formula, symmetry, case, method, electronic density of states near the Fermi level (within about 0.4 eV) [states/eV per atom]
Ti2VMo5N4 (titanium vanadium molybdenum nitride), Pmm2, "neutral Ti_{Mo} defect (site 1 of 5), calculated in a cell of 24 atoms", LAK, 0.500
intermetallic Pt2PdAu9, P4/mmm, -, AM05, 0.465
A15 V3As, Pm-3n, -, rMS-RPBEl, 0.727
intermetallic La9Ru4In5, I4/mmm, "neutral V_{In} defect (8-fold site), calculated in a cell of 36 atoms", vdW-DF-C09, 0.869